ScFeGe (space group P-62m) by r2SCAN → average energy of a set of vacancies 1.83 eV
ZnO, interstitial Se atom by r2SCAN, against HSE06's band edges → donor energy level below the bottom of the conduction band 1.50 eV, energy separation between the deepest defect level and the nearest band edge 1.03 eV
B8 MgTe, Cu replacing Mg by the study of a defect (r2SCAN+rVV10, along one configuration coordinate) → defect luminescence FWHM at room temperature 0.35 eV, Huang-Rhys factor of the defect 35.2
HoSeBr (space group Pmmn), S replacing Br by the study of a defect in DD-RSH-CAM (with r2SCAN+rVV10's lattice and size correction) (remark: 4f levels left out) → donor level below the CBM (DD-RSH-CAM) 2.37 eV, defect acceptor level above the VBM (DD-RSH-CAM) 1.49 eV, distance of the deepest charge transition level from the closer band edge, calculated with DD-RSH-CAM 1.49 eV
Nb2Mn3Al (space group P63/mmc), (10-12) surface plane by r2SCAN → work function Φ 4.01 eV
La2Mn2Ge2N (space group C2/m) by r2SCAN → mean atomic volume 19.6 Å³/atom
LaRhGeO (space group P4/nmm) by r2SCAN → formation energy from the elements -2.08 eV/atom
Ti5Ni2Zn4 (space group Pbam) by r2SCAN (remark: the magnetic order is undecided) → maximum atomic magnetic moment μ_max 0.71 Bohr magnetons, saturation magnetic polarisation Js 0.13 T, abs(P(EF)) 8 %, ferromagnetic stabilization energy relative to the lowest competing magnetic order 0.0 meV per magnetic atom